Simulation summary

Compound & Space group & System & Theory & Remark & Result & lab value \\
\hline
rhombohedral copper cobaltite & R3m, No. 160 & uniaxially strained by +3% along [0001], zero transverse strain & DFT (PBEsol) & - & calculated band gap 0.0 eV & unstrained CuCo2O4 (spinel, Fd-3m): optical gap 1.38 eV (powder, direct transition, 32 nm crystallites, diffuse reflectance) \\
zinc-blende aluminum arsenide & - & under biaxial strain of -0.5% in the (001) plane & GW (G0W0@PBE) & - & calculated band gap 2.1 eV & unstrained AlAs (zinc blende, F-43m): band gap 2.2 eV (300 K) \\
tetragonal Ge1 Ni1 Ta1 & P4/nmm, No. 129 & - & MACE-MPA-0 (machine-learned potential) & - & lowest optical phonon at the zone centre (negative if imaginary) 77.47 cm⁻¹ & - \\
K3NbO8 & I-42m & - & revTPSS & - & mean electron mass 2.71 m_e & - \\
hexagonal Mo1 Pb2 & P6$_{2}$22, No. 180 & - & DFT (PBE) & without LO-TO splitting & top optical phonon 147 cm-1 & - \\
monoclinic yttrium niobate & P2/c, No. 13 & +1.5% biaxial strain in (010), no Poisson relaxation & PET-OMat-S+D3(BJ) (machine-learned potential) & - & energy relative to the unstrained cell 6.837 meV/atom; mean in-plane stress, positive in tension 5.688 GPa & - \\
KS3Cl & R3m & - & DFT (PBEsol) & without LO-TO splitting & top optical phonon 528 cm-1 & - \\
tetragonal ordered CsSnCl$_{1.5}$Br$_{1.5}$ & P-4m2, No. 115 & - & DFT (PBE) & - & hole mass (harmonic mean over directions) 0.088 m_e & - \\
tetragonal Hf1 N8 Si5 & I-4, No. 82 & uniaxially strained by -1.6% along [001] & PET-MAD-S 1.6 (machine-learned potential) & - & volume 10 Å³/atom & - \\
orthorhombic C1 Mn1 O2 Sr1 & Pmmm, No. 47 & uniaxially strained by +2% along [100], zero transverse strain & DFT (PBEsol) & - & density of states within about 0.4 eV of the Fermi level 0.390 states/eV per atom; largest spin moment on one atom 2.001 μB; energy relative to the unstrained cell 4.331 meV/atom; uniaxial stress, positive in tension 6.120 GPa & - \\
geikielite (magnesium titanate) & R-3, No. 148 & - & WC & - & calculated band gap 3.6 eV & band gap 3.7 eV (298 K) \\
monoclinic ordered In$_{0.5}$Ga$_{0.5}$N & Cm, No. 8 & uniaxially strained by +3% along [100] & PET-OMat-S (machine-learned potential) & - & energy relative to the unstrained cell 7.374 meV/atom; uniaxial stress, positive in tension 5.672 GPa & - \\
orthorhombic Ge5 Si1 & Imm2, No. 44 & under biaxial strain of -0.5% in the (001) plane & SevenNet-0 (machine-learned potential) & - & energy relative to the unstrained cell 0.272 meV/atom; mean in-plane stress, positive in tension -0.389 GPa & - \\
tetragonal ordered Hf$_{0.6}$Zr$_{0.4}$O$_{2}$ & I4/mmm, No. 139 & +3% biaxial strain in (001), no Poisson relaxation & DFT (PBEsol) & - & energy relative to the unstrained cell 37.31 meV/atom; mean in-plane stress, positive in tension 18.01 GPa & - \\
orthorhombic ordered Sn$_{0.1}$Ge$_{0.9}$ & Imm2, No. 44 & under biaxial strain of -2% in the (100) plane & MACE-MPA-0 (machine-learned potential) & - & volume 24 Å³/atom & - \\
trigonal Al1 As3 Ga2 & P3m1, No. 156 & under biaxial strain of -1.5% in the (0001) plane & DFT (PBEsol) & - & mean electron mass 0.06 m_e & - \\
rhombohedral Au1 Li7 O4 & R-3m, No. 166 & at 8 gigapascals & PBE0@PBE & - & calculated band gap 4.9 eV & - \\
monoclinic ordered HgS$_{0.25}$Se$_{0.25}$Te$_{0.5}$ & Cm, No. 8 & - & PET-MAD-S 1.6 (machine-learned potential) & - & lowest optical phonon at the zone centre (negative if imaginary) 14.44 cm⁻¹ & - \\
monoclinic ordered HgSe$_{0.5}$Te$_{0.5}$ & P2, No. 3 & - & DFT (PBE) & doubtful: it includes the strain energy of another functional's geometry & energy of formation -0.2 eV/atom & - \\
rhombohedral C5 Nb2 Ta2 W1 & R-3m, No. 166 & - & DFT (PBE) & doubtful: the k-mesh, or the interpolation on it, may be too coarse & density of states within about 0.2 eV of the Fermi level 0.367 states/eV per atom & - \\
orthorhombic ordered Si$_{0.5}$Ge$_{0.25}$Sn$_{0.25}$ & Pmma, No. 51 & - & DFT (PBE) & - & volume 25 Å³/atom & - \\
rhombohedral antimony telluride & R-3m, No. 166 & under biaxial strain of -1% in the (0001) plane & PBE+D3(BJ) & - & energy relative to the unstrained cell 1.447 meV/atom; mean in-plane stress, positive in tension -0.740 GPa & - \\
HfTiN2 & P4/mmm & at 6 GPa & PET-OMat-S (machine-learned potential) & without LO-TO splitting & top optical phonon 555 cm-1 & - \\
tetragonal Ba2 O6 Sb1 V1 & P4/mmm, No. 123 & - & DFT (PBEsol) & - & bulk modulus 152 GPa & - \\